thermal atomic layer deposition of Ir on Ir(111) from Ir(acac)(CO)2 and (CH3)2NNH2, with the metal precursor dosed first, doses: 10 Pa for 2 s then 100 Pa for 10 s, with 5 s purges, acac: acetylacetonate by a mean-field microkinetic model on r2SCAN+rVV10//rev-vdW-DF2 (worse than guessing on published processes) (remark: this model missed its lab check; the model has no sink for the precursor's carbon, so any that stays limits growth; unlimited, CVD-like growth from an endless supply of gas, with solid C favoured) -> net GPC (Ir, 400 °C) 12 atoms/nm²
thermal ALD of IrSi on Si-terminated IrSi(011) (axes b < a < c) from Ir(EtCp)(cod), then SiCl4, then H2, doses: 10 Pa for 2 s then 100 Pa for 10 s then 100 Pa for 10 s, with 5 s purges, cod: 1,5-cyclooctadiene by a mean-field microkinetic model on r2SCAN+rVV10//rev-vdW-DF2 (worse than guessing on published processes) (remark: this model missed its lab check; growth from the precursor alone may be false; the model has no sink for the precursor's carbon, so any that stays limits growth; no growth of IrSi, with solid SiC favoured; that may be false, as this functional puts deposition too far uphill; not yet steady) -> net GPC (Ir, 300 °C) 0.00 atoms/nm², net GPC (Si, 300 °C) 0.014 atoms/nm², net GPC (Ir, 400 °C) 0.00 atoms/nm², net GPC (Si, 400 °C) 0.0088 atoms/nm²